Calculations on HfSnTe4 [P2/m, #10] with MACE-MPA-0 (machine-learned potential) (remark: doubtful: it includes the strain energy of another functional's geometry) yield a heat of formation of -0.48 eV atom⁻¹.

Calculations on InGaSeTe [Fmmm, #69] (uniaxial strain ∥ [010]: +1.5%) with GGA-PBEsol yield a maximum distance from Ga to its first-shell neighbors of 2.647 angstrom.

Calculations on InGaAl2S6 [R3] with MACE-MPA-0 (machine-learned potential) yield a frequency of the lowest Γ-point optical mode (negative values denote imaginary frequencies) of 69.79 cm-1.

Calculations on TiSe [P63/mmc] with GGA-PBEsol yield a density of states within about 0.2 eV of the Fermi energy of 0.582 states/eV per atom.